{"formula": "Zr4TiV3As4 (zirconium titanium vanadium arsenide)", "sg": "C2/m, monoclinic", "xc": "PET-MAD-S 1.6 (machine-learned potential)", "volume per atom [Å³ per atom]": 17.0}
{"formula": "Ca-Au-Li compound CaAuLi", "sg": "Imm2, orthorhombic", "case": "at 4.5 gigapascals", "xc": "rVV10", "N(E) within ~0.2 eV of E_F [states/eV per atom]": 0.465}
{"formula": "RbKCaH4 (rubidium potassium calcium hydride)", "sg": "I4mm, tetragonal", "case": "+1.8% shear, axes [001] and [100]", "xc": "DFT-LDA", "calculated direct gap E_g,dir [eV]": 2.967}
{"formula": "Nb-Ir-Co compound NbIrCo", "sg": "P63/mmc, hexagonal", "xc": "optB86b-vdW", "calculated band gap E_g [eV]": 0.00}
{"formula": "Ga2AlNAs2", "sg": "Cm, monoclinic", "xc": "HSE12", "remark": "doubtful", "calculated band gap E_g [eV]": 0.41}
{"formula": "K2MgCdAs2", "sg": "P-4m2", "xc": "GGA-PBEsol", "volume per atom [Å³ per atom]": 26.5}
{"formula": "ZnPSeS2", "sg": "C2/m, monoclinic", "xc": "PET-OMAD-S+D3(BJ) (machine-learned potential)", "volume per atom [Å³ per atom]": 19.1}
{"formula": "RbNa2H3 (rubidium sodium hydride)", "sg": "Immm, orthorhombic", "xc": "DFT-LDA", "ε(0)": 8.6}